Computed values

| crystal | space group | theory | Drude plasma frequency [eV] |
|---|---|---|---|
| LiPt₄In₄ | R3̄m, no. 166 | r²SCAN, from the optical spectrum | 5.49 |
| Nb₂In₇C | R3̄m, no. 166 | r²SCAN, from the optical spectrum | 5.26 |